First-principles data

formula & space group & case & functional & outward relaxation perpendicular to the vicinal surface relative to the bulk-terminated position [angstrom] & average bond length change relative to bulk [%] & εd − EF (occupied states only) [eV] & atomic magnetic moment [μB] \\
\hline
cobalt (Co) & Fm-3m & close-packed A-step edge (square microfacet) on the (111) face, unreconstructed, one layer high, from the vicinal (335) surface with terraces 7.8 Å wide, mean over the Co atoms with 9 neighbours within 2.94 Å & PBEsol & -0.06 & -1.1 & -2.08 & 1.70 \\